First-principles data

1. wurtzite GaN (space group P63mc), Ge on N's site, charge 0, spin 1/2, about C1 symmetry, nucleus: Ga with 4 N at 1.93 to 1.95 Å, 5.0 Å from the atom with the most spin: DD-PBE0 on HSE06 geometries (remark: the isotropic part lacks core polarization) A_iso(⁶⁹Ga) 26.8 MHz, anisotropic part (A∥ − a_iso)/2 of the ⁶⁹Ga hyperfine interaction 3.57 MHz
2. monoclinic Ga2O3, O interstitial (O_i), charge +1, spin 1/2, about C1 symmetry, nucleus: Ga with 6 O at 1.92 to 2.06 Å, 2.94 Å from the atom with the most spin: DD-PBE0 on HSE06 geometries (remark: the isotropic part lacks core polarization) A_iso(⁶⁹Ga) -19.0 MHz, anisotropic part (A∥ − a_iso)/2 of the ⁶⁹Ga hyperfine interaction 0.11 MHz
3. ZnGaInO4 (space group P2/m, monoclinic), indium–oxygen divacancy (Va_In–Va_O), Ga and Zn ordered in rows, charge 0, spin 1/2, on the In site with 6 O at a mean 2.19 Å and the O site with 3 In and 1 Zn at a mean 2.12 Å, about Cs symmetry, nucleus: Ga with 5 O at 1.86 to 2.22 Å, 4.61 Å from the atom with the most spin, mean of 2 alike: DD-PBE0 on HSE06 geometries (remark: the isotropic part lacks core polarization) A_iso(⁶⁹Ga) -2.65 MHz, anisotropic part (A∥ − a_iso)/2 of the ⁶⁹Ga hyperfine interaction 0.26 MHz